Calculated properties

formula & symmetry & case & functional & remark & result \\
\hline
Nb2MoVS8 & P-6m2, #187 & substitutional P on the S site (site 2 of 4), substitution level 1/24 & r²SCAN+D3(BJ)-ATM & - & ΔE_sub 1.83 eV \\
HfZr2TiS8 & C222 & - & r²SCAN & - & cell volume per atom 23.0 Å³ per atom \\
Rb2NaRuF6 (110) & Fm-3m, #225 & 6.0 Å thick film & PBEsol & - & valence band maximum below the vacuum level 3.73 eV \\
zircon-type ytterbium orthovanadate & - & substitutional Ti on the Yb site, substitution level 1/6 & HSEsol & doubtful: the run may have ended in a false, metastable or unconverged electronic or spin state & net magnetic moment of the simulation cell (spin only) 4 μB \\
MgHfFe4 & F-43m, #216 & - & LDA & - & mean density of states in a window of roughly ±0.4 eV centred on EF 0.876 states/eV per atom; spin polarization P close to the Fermi level 2.54 %; largest local spin magnetic moment μ_spin 1.437 μB \\
PdAl2 & Fm-3m & Zr substituting for Al, 1 in 16 & r²SCAN & - & lattice parameter a 5.948 Å; mean distance between the dopant and its 4 nearest neighbours 2.635 Å; volumetric strain based on volume per atom 2.333 % \\
Sr4NiO6 & R-3c, #167 & - & r²SCANh & - & calculated highest occupied to lowest unoccupied eigenvalue gap 2.530 eV \\
ScRh3B4 & P63/m, #176 & neutral vacant Rh site, 32-site supercell & PBEsol & - & mean density of states in a window of roughly ±0.4 eV centred on EF 0.243 states/eV per atom \\
TbCo2B2 & I4/mmm, #139 & - & r²SCAN & not the ground state & mean density of states in a window of roughly ±0.2 eV centred on EF 0.990 states/eV per atom; spin polarization P close to the Fermi level -66.40 %; largest local spin magnetic moment μ_spin 5.903 μB \\
Hf5Co2Sb & Fmmm, #69 & substitutional Sc on the Hf site (3-fold site), substitution level 1/20 & PBEsol & doubtful: it relaxed to a cell whose proportions differ from the given one's by over 8% & mean density of states in a window of roughly ±0.4 eV centred on EF 1.058 states/eV per atom \\
Fe4CoPd2Ni & I4/mmm, #139 & - & HSE06 & doubtful: the run may have ended in a false, metastable or unconverged electronic or spin state & mean density of states in a window of roughly ±0.4 eV centred on EF 0.426 states/eV per atom; spin polarization P close to the Fermi level -56.87 % \\
PtPdTe3Se & P3m1, #156 & sheet, 3 ML & rVV10 & doubtful & work function Φ 5.48 eV \\
laitakarite (Bi4Se3) & R-3m & Fe substituting for Bi (3-fold site), 25% Fe & r²SCAN+rVV10 & - & lattice parameter a 3.834 Å; c-axis lattice parameter 42.20 Å; mean distance between the dopant and its 3 nearest neighbours 2.510 Å; volumetric strain based on volume per atom -16.37 % \\
BiGaSnTe & R3m & sheet, 2 layers & r²SCAN & doubtful & electron affinity χ 3.85 eV \\
angelellite (Fe4As2O11) & P-1 & Mn substituting for Fe (site 2 of 2), 1 in 8 & PBEsol & not the ground state & mean density of states in a window of roughly ±0.4 eV centred on EF 0.459 states/eV per atom; spin polarization P close to the Fermi level -64.30 %; net magnetic moment of the simulation cell (spin only) 33 μB; largest local spin magnetic moment μ_spin 3.745 μB \\
RhAsP & P21/c & (001) surface, 5.5 Å film & TASK & - & work function Φ 4.81 eV \\
TiTaC & R3m, #160 & substitutional Zr on the Ta site (site 1 of 2), substitution level 1/8 & r²SCAN & - & ΔE_sub -0.04 eV \\
Li2S & Pnma & (010) surface, 9.4 Å film & HSE06 & - & average distance from each atom to its closest neighbor 2.352 Å; slab thickness d between the centres of the outermost atoms 8.011 Å; smallest interatomic separation 2.304 Å \\
YHfNi2Al4 & Amm2, #38 & - & PBEsol & - & enthalpy of formation -0.62 eV/atom \\
Heusler ScNi2Ga (110) & - & 10.5 Å thick film & HSE12s & - & calculated bandgap energy 0.00 eV \\
Cd3ZnS4 & Cc & - & HISS & - & calculated largest energy gap near the Fermi level 2.748 eV; calculated highest occupied to lowest unoccupied eigenvalue gap 2.748 eV \\
D019 Ni3In & - & substitutional Ru on the In site, substitution level 1/6 & r²SCAN & - & lattice parameter a 5.240 Å; c-axis lattice parameter 4.189 Å; mean distance between the dopant and its 12 nearest neighbours 2.563 Å; volumetric strain based on volume per atom -1.652 % \\
InGa6As6Sb & Cm, #8 & substitutional Sn on the Ga site (site 5 of 6), substitution level 1/18 & LDA & doubtful: it includes the strain energy of another functional's geometry & ΔE_sub 1.09 eV \\
Cd4OF6 & P42/nmc, #137 & - & HSE06 & - & calculated largest energy gap near the Fermi level 3.700 eV; calculated highest occupied to lowest unoccupied eigenvalue gap 3.700 eV \\
Nb2IrSi2 & C2/m & neutral H interstitial, 30-atom cell, from the pure elements & optB88-vdW & doubtful: it includes the strain energy of another functional's geometry & defect formation energy 0.05 eV \\
PdNi5 & P-3m1 & (10-10) surface, 8.8 Å film & vdW-DF2 & doubtful: it includes the strain energy of another functional's geometry & surface energy σ 1.44 J/m^2 \\
MnNi4Ge & - & (100) film, ~11 Å thick, indexed on the ordered crystal's axes, outermost Ni replaced by Au & PBEsol & - & work function Φ 5.11 eV \\
La2Ni3GaGe4 & P-4m2, #115 & neutral Ga on the La site, 30-site supercell, all Δμ = 0 relative to the elemental phases & PET-OMat-S (machine-learned potential) & - & defect formation energy 3.40 eV \\
Mg2SiO4 & Cmc21 & Se substituting for Mg (6-fold site), 1 in 20 & AM05 & doubtful: it includes the strain energy of another functional's geometry & ΔE_sub 7.70 eV \\
Mg4ZnGa (110) & P4/mmm, #123 & 11.5 Å thick film & r²SCAN & - & surface energy σ 0.76 J/m^2 \\
HfNb2Te6 & C2/m, #12 & sheet, 1L & rVV10 & - & mean density of states in a window of roughly ±0.2 eV centred on EF 0.739 states/eV per atom \\
rock-salt HfC & Fm-3m & Ni substituting for Hf, 1 in 16 & LDA & doubtful: it includes the strain energy of another functional's geometry & ΔE_sub 6.13 eV \\